GeSi<sub>2</sub>N<sub>4</sub> (space group Pm, no. 6), V<sub>Ge</sub><sup>0</sup> (site 2 of 2), 42-atom supercell by DFT (r2SCAN) => calculated widest gap in the density of states around E<sub>F</sub> 2.847 eV, calculated gap between the highest occupied and lowest unoccupied levels 0.460 eV
TbAuCu<sub>4</sub> (space group F-43m, no. 216), Hf<sub>Tb</sub>, 1 of 4 replaced by DFT (PBE) => cell length a 7.108 Å, doped-site bond distance d<sub>avg</sub>, averaged over the 16 nearest neighbours 2.930 Å, change in cell volume per atom -2.027 %